| crystal | symmetry | system | method | remark | result |
|---|---|---|---|---|---|
| an isolated pair of neutral V and Cs atoms | - | lowest electronic state found, relative to the separate atoms | scalar-relativistic Hartree-Fock | not checked against measurements | V(r = 2.2 Å) 3.868 eV; V(r = 2.4 Å) 2.504 eV; V(r = 2.6 Å) 1.734 eV; V(r = 2.8 Å) 1.254 eV |
| gaseous InMe(OH)⁻ | - | singlet, anion of: hydroxo(methyl)indium | ωB97X-D3(BJ) | - | zero-point energy correction 1.243 eV; lowest vibrational frequency in the harmonic approximation 50 cm⁻¹; highest harmonic frequency 3861 cm⁻¹ |
| ClHLu | R3̄m | structure optimized with r2SCAN | r²SCAN with spin–orbit coupling | without dispersion, so weakly bound layers or chains may lie too far apart | ballistic-limit conductance per cross-sectional area, current crossing the (0001) plane 0.0177 ×10¹⁵ S/m²; ballistic-limit conductance per cross-sectional area, current crossing the (101̄0) plane 0.116 ×10¹⁵ S/m²; ballistic-limit conductance per cross-sectional area, current crossing the (112̄0) plane 0.116 ×10¹⁵ S/m²; ballistic-limit conductance per cross-sectional area, current crossing the (101̄1) plane 0.115 ×10¹⁵ S/m² |
| rearranged configuration of F-bearing a-HfO₂ after HF adsorption at 1.7 molecules/nm² | - | removal of one surface atom as HfF4(g), periodic surface cell, 1.20 nm² in area | HSE06//r²SCAN+rVV10 | not checked against measurements; a rebuilt layer, which a real surface needn't reach; an upper bound; one patch of a glass that a learned potential made | energy of removal at the most favourable site found, using surface ligands where any are needed 3.03 eV |
| tetragonal P42/nmc Hf₀.₅Zr₀.₅O₂ with Al substituting 12.5% of the cation sites and charge-compensating vacancies on 3.12% of the O sites | - | Hf₁₄Zr₁₄Al₄O₆₂ SQS supercell, one configuration, matched to the polar phase's (001) plane at +2% biaxial strain, own lowest-energy orientation | r²SCAN+rVV10 | the tetragonal cell is distorted, and is tetragonal only on average | density (ρ) 7.455 g/cm3; effective polar phonon frequency 272 cm⁻¹ |
| bare Cu(111) surface | - | reaction Ru(EtCp)2 → C14H17Ru* + H* (by C-H scission; Ru(EtCp)2 = bis(ethylcyclopentadienyl)ruthenium) at a full inhibitor layer of methanesulfonic acid (bound by MeSO3H → CH3SO3* + ½ H2; 5.4 per nm²), less one molecule per cell,, 1.48 nm² of surface per supercell | r²SCAN+rVV10 | not checked against measurements; the inhibitors move aside, over an unknown barrier; the reference layer relaxed to a lower form | TS energy relative to separated reactants 0.96 eV; surface reaction barrier starting from the adsorbed state 1.80 eV; change in transition-state energy due to the inhibitor (inhibited − uninhibited, most favorable site on each) 1.00 eV; reaction energy with the products still adsorbed, referenced to the separated reactants 0.28 eV |
| O_i in a-In-Ga-Zn-O (In:Ga:Zn = 1:3:6) | - | site relaxing to a peroxide at q = 0, d(O–Ga) = 1.92 Å and d(O–Zn) = 2.23 Å on the first O, d(O–Ga) = 1.92, 1.94 Å on the second | HSE06 (relaxed in HSE06) | a learned potential made the glass; not checked against measurements, and a related check on crystals missed; one site in one model; a lower form of another sort isn't counted | effective electron–electron correlation energy U -1.11 eV |
| one Ca atom on substrate-free monolayer 1H-TaS₂ with one vacant Ta site | - | at its most stable site | rev-vdW-DF2 | - | atom-to-midplane distance of the sheet 0.02 angstrom; Bader charge on the Ca atom 1.34 e; Hirshfeld magnetic moment of Ca 0.00 μ_B; N↑ − N↓ 0 μ_B; nearest-neighbour Ca–S distance 2.69 angstrom; nearest-neighbour Ca–Ta distance 3.35 angstrom |
| CCHCHCHCC adsorbed on Ru(0001) | - | - | rev-vdW-DF2 | this method missed its lab check | formation energy w.r.t. CH₄(g) + H₂(g) 5.61 eV |
| amorphous InGaZnO4 (cooled at 270 K/ps) | - | O atom (bonded to 1 In and 2 Ga; 3.56 Å from the defect) at interstitial H (charge -1; as H on metal; nearest metals In at 1.8 Å, In at 2.8 Å, Zn at 3.1 Å, Ga at 3.1 Å and Zn at 3.3 Å) | r2SCAN | such values missed their lab check; a learned potential made the glass; usually not the lowest form at this charge | oxygen-17 quadrupolar coupling C_Q 4.95 MHz; η (EFG) 0.65 |
| Si–O bond-breaking reaction with two HF in aqueous etching of SiO₂, modeled by the Si(OH)₂F-OSiH₃ cluster | - | 3 additional explicit water molecules, 1 M preassociated etchant, associative pathway | DLPNO-CCSD(T)/CBS//B3LYP-D4 plus ωB97M-V/SMD solvation | this method missed its lab check; the change with temperature is unreliable | log10(k_Eyring/s⁻¹) per bond at 80 °C with 1 mol/L pre-associated etchant 3.1 |
| reaction H₂* + Cl* → HCl* + H* on Rh(111) precovered with 7.0 Cl per nm² | - | slab area 1.01 × 10⁻¹⁴ cm² per cell | RPBE//rev-vdW-DF2 | not checked against measurements | Δ_rE for separately adsorbed species -0.45 eV |
| reaction between adsorbed PtCl₂(CO)₂ and one hydrogen adatom yielding surface-bound PtCl(CO)₂ and HCl on the Si-terminated (011) face of PtSi (axes chosen so that b < a < c) | - | - | r²SCAN+rVV10//rev-vdW-DF2 | the same calculation in rev-vdW-DF2 missed its lab check; a pose with a barely broken bond is lower; further bonds break past the saddle | activation barrier from reactants adsorbed at infinite separation 0.97 eV |
| Nb3Al | Pm-3n | interstitial C | r²SCAN + defect scattering theory | not checked against measurements; the lattice has imaginary phonons in one or more functionals; may not be converged with the cell's size; may depend on the cell's size | residual resistivity per atomic percent in the dilute limit 53.4 μΩ cm per at.% |
| C₂SiTi₃ MAX phase | - | - | RPBE | not checked against measurements | product of bulk resistivity and electron mean free path for current along a, with constant mean free path 15.8 ×10⁻¹⁶ Ω m²; product of bulk resistivity and electron mean free path for current along c, with constant mean free path 15.3 ×10⁻¹⁶ Ω m²; (ρ₀λ)_avg, average over transport directions, constant mean free path 15.6 ×10⁻¹⁶ Ω m² |
| atomic O adsorbed on bare Pd(111) | - | coverage 0.95 per nm² | r²SCAN+rVV10 | - | min. d(O–Pd), adsorbate O to surface Pd 1.97 angstrom |
| aqueous equilibrium [MoO3(H3SiO4)]⁻ + H4SiO4 ⇌ [MoO2(H3SiO4)2(OH)]⁻ | - | ligand, in any protonation state: silicate | r²SCAN-D4/SMD//B3LYP-D4 with no outer waters | not checked against measurements, and ωB97M-V/SMD's mean absolute error on binding constants is 8.1 log units | log_10 K (25 °C) -5.4 |
| a-SiO₂ with OH coverage of 4.1 nm⁻² | - | C atom (in a molecule with no bond to the surface; bonded to H and 2 C; one of 5 alike) of intact adsorbed PhSH, adsorbed at a surface density of 0.69 × 10¹⁴ per cm² | r²SCAN ΔSCF on r²SCAN+rVV10 geometries | its lab check passed, but had no case like this; one small patch, and a learned potential made the glass; the surface is metastable, as it has a lower form | binding energy E_b of the carbon 1s level with respect to the vacuum level of the surface without adsorbates (calibrated to one measured line) 289.63 eV |
| bcc Fe | Im3̄m | substitutional ruthenium impurity | PBEsol | - | on-site magnetic moment of the solute 0.4 μ_B; defect-induced magnetic moment change ΔM -1.0 μ_B |
| rutile GeO₂ | P4₂/mnm | hafnium replacing germanium, neutral defects, 1 × 10²⁰ cm⁻³, directionally averaged | HSE06 (partly with r²SCAN force constants) + T-matrix and Boltzmann transport | the same calculation in r2SCAN missed its lab check | lattice thermal conductivity κ_L at 300 K for a boundary mean free path of 20 nm 13.1 W/mK; lattice thermal conductivity κ_L at 300 K for a boundary mean free path of 100 nm 21.2 W/mK; lattice thermal conductivity κ_L at 300 K for a boundary mean free path of 1000 nm 30.0 W/mK |
| (2×1) Si(100) with H on every dimer atom, one each | - | etch step (*Si)2(*SiH)SiH + HF(g) + H2O(g) → (*Si)(*SiH)SiHF + *SiH + H2O(g) (HF breaking the Si-Si back bond, with H2O as the proton's relay), periodic surface cell, 1.18 nm² in area | transition-state theory on rev-vdW-DF2//r²SCAN+rVV10 | r2SCAN+rVV10 missed its lab check on barriers | lg(k/s⁻¹) at 25 °C, reactant already adsorbed -12.2; lg(k/s⁻¹) at 250 °C, reactant already adsorbed -2.3; lg(k/s⁻¹) at 600 °C, reactant already adsorbed 2.9 |
| a-In–Ga–Zn–O with cation ratio In:Ga:Zn = 5:1:3 | - | O atom (bonded to 2 In and 2 Zn; 3.16 Å from the defect) at interstitial H (charge +1; as a hydroxyl; nearest metals Zn at 2.4 Å, In at 2.7 Å, In at 2.9 Å, In at 2.9 Å and In at 2.9 Å) | r2SCAN | not checked against measurements; a learned potential made the glass; includes a lasting rearrangement of the glass; without the cell's charged background, about 0.2 eV higher per unit of positive charge; with the core hole its sign may differ | initial-state ΔBE(O 1s) vs. the O mean in the defect-free film 0.02 eV; defect-induced initial-state shift in the O 1s binding energy of the same atom -0.20 eV |
| reactant complex of the gas-phase reaction Ti(N(CH3)2)4 + C6H5OH → Ti(OC6H5)(N(CH3)2)3 + HN(CH3)2 | - | singlet; second reactant: a molecular model of a phenolic hydroxyl; surface modeled: an oxidised carbon mask, or a resist | PW6B95-D3(BJ)//ωB97X-D3(BJ) | not checked against measurements | ΔH_298 with respect to the isolated reactants -36.9 kJ/mol |
| a-In₂O₃ | - | O atom (bonded to 4 In at 2.15 to 2.37 Å), quenched sample no. 2, free of defects | r²SCAN with semicore states | such values missed their lab check; a learned potential made the glass | oxygen-17 quadrupolar coupling C_Q -1.33 MHz |
| gaseous (dimethylamino)trimethylsilane (SiMe3(NMe2)) | - | C atom (bonded to 3 H and N; one of 2 alike), gas phase, single molecule | r²SCAN+rVV10 | - | shortest C–H bond length 1.09 angstrom; maximum bond distance r_max(C–H) 1.10 angstrom; length of the C–N bond 1.45 angstrom |
| 4H-CSi | - | interstitial iridium, total magnetic moment 1 μB for q = +2 and 0 μB for q = +1, metastable configuration at q = +1 | r2SCAN | one charge is never the lowest (negative U); a lower electronic state was found; such values missed their lab check | spectral width of the emission at T = 0 K (e⁻ capture, initial q = +2) 0.28 eV; emission bandwidth at 0 K for hole capture by a center of charge +1 0.33 eV |
| splitting of the Ge-Ge bond by HF under aqueous conditions in the Ge(OH)₃-GeH₃ cluster representing germanium | - | extra explicit waters: 3, etchant: 1 M, mechanism: associative | ωB97M-V/SMD//B3LYP-D4 | this method missed its lab check; ωB97M-V's barriers for Ge and SiGe are far above those from measured etch rates | maximum Gibbs energy rise from the reactants or any minimum to a later transition state at 25 °C 155.8 kJ/mol; decadic logarithm of the Eyring–Polanyi rate per bond in s⁻¹ at 25 °C with etchant at 1 mol dm⁻³ -14.5; log10 of the dilute-limit bimolecular TST rate constant per bond in M⁻¹ s⁻¹ at 25 °C -14.5 |
| In-Zn-O in the amorphous phase (In:Zn at. ratio 5:1) | - | O atom (of a hydroxyl; neighbours In at 2.19 Å (which has 6 O), Zn at 2.24 Å (4 O), In at 2.27 Å (6 O); H at 0.991 Å; 0.99 Å from the defect) at interstitial H (charge -1; as a hydroxyl; nearest metals Zn at 2.1 Å, In at 2.5 Å, In at 2.5 Å, In at 2.6 Å and In at 3.2 Å) | r2SCAN | such values missed their lab check; a learned potential made the glass; it may ionize in a larger cell; metals trap two of the electrons, and in HSE06 such forms are almost never as stable as charge +1 | oxygen-17 quadrupolar coupling C_Q -4.74 MHz; η (EFG) 0.64 |
| gaseous MoCl3(OEt) | - | name: trichloro(ethoxo)molybdenum | ωB97X-D3(BJ) | - | charge on the Mo atom from Hirshfeld population analysis (HPA) 0.67 e; algebraically smallest Hirshfeld charge of an individual chlorine atom -0.20 e; highest Hirshfeld charge on any Cl atom -0.19 e; sum of Hirshfeld atomic charges over the ethoxo ligand -0.08 e; Hirshfeld spin density on Mo 1.54; minimum Hirshfeld spin population on any Cl atom 0.11 |
| the gas-phase reaction GaCl2(OPh) → GaCl2 + OPh | - | - | CCSD(T)//PBE0-D3(BJ) | not checked against measurements | bond-breaking enthalpy at 298 K 297.3 kJ/mol |
| clean p(2×2)-reconstructed Ge(100) surface with asymmetric (buckled) dimers after uptake of 6.3 O atoms/nm² | - | periodic surface cell, 1.28 nm² in area | HSE06//r²SCAN+rVV10 | a rebuilt layer, which a real surface needn't reach; r2SCAN+rVV10 missed its lab check on level shifts | valence band maximum of the slab relative to vacuum -5.65 eV; vacuum-aligned CBM energy of the slab -4.97 eV |
| atomic aluminum overlayer on the iridium (211) surface | - | slab area 1.09 × 10⁻¹⁴ cm² per cell | RPBE//rev-vdW-DF2 | not checked against measurements | mean formation energy per adsorbate at 16.4 per nm², against Al(s) -0.96 eV |